First-principles data

With HSE06@PBE, we obtain for Na2CaOF2 (P4/mmm) ((001) in-plane biaxial strain of +1%, no out-of-plane cell relaxation) a calculated band gap of 3.8 eV.
Calculations on GeSi5N8 (Pm) (+1.5% biaxial strain in the (010) plane) with DFT (PBEsol) yield a volume of 11 Å³ per atom.